Simulation summary

We ran r2SCAN+rVV10 on Ge-substituted Pca2₁ ZrO₂, 6.25% of cation sites ((001) film, equibiaxial strain -2%, one SQS realization, cell contents Zr₃₀Ge₂O₆₄) and found that its average Z*_Born(Ge) is 4.48 e, its average Z*_Born(Zr) is 5.36 e and its average Z*_Born(O) is -2.65 e.